Zr substituting for Y (Zr(Y)) in N5Sc3Y2 (space group No. 12) (16.7% Zr doping) was studied in GGA-PBEsol, where its calculated E_LUMO − E_HOMO equals 0.000 eV.
Within PW91, Ca substituting for Na (Ca(Na)) in H3Li2Na (space group No. 164) (substitution level 1/9) is found to have a calculated E_LUMO − E_HOMO of 0.000 eV.
cubic InN was studied in LAK, where its calculated E_LUMO − E_HOMO equals 0.083 eV.
Within GGA-PBEsol, a neutral missing Hg atom (v(Hg)) (site 3 of 4) in ordered Hg0.8Zn0.2Te (space group No. 8) (supercell of 30 atoms) is found to have a calculated E_LUMO − E_HOMO of 0.000 eV.
A neutral missing Zn atom (v(Zn)) in ordered Hg0.5Zn0.5Se (space group No. 160) (supercell of 28 atoms) was studied in DFT-LDA, where its calculated E_LUMO − E_HOMO equals 0.000 eV.
Within PBE0, N substituting for O (next to 2 Ti) in HfTiO4 (space group Pmc21) (6.25% N) is found to have a calculated E_LUMO − E_HOMO of 3.227 eV, a net μ_spin per cell of 1 μ_B and a highest spin moment of any atom of 0.611 μ_B.
Within GGA-PBEsol, neutral Te on the Ge site (Te(Ge)) in α-GeTe (biaxial ε_∥ = -1.6% on (0001), 32 atoms/cell) is found to have a calculated E_LUMO − E_HOMO of 0.000 eV.
Within GGA-PBE, neutral interstitial Li (Li(i)) in ZB AsGa (supercell of 32 atoms) is found to have a calculated E_LUMO − E_HOMO of 0.000 eV.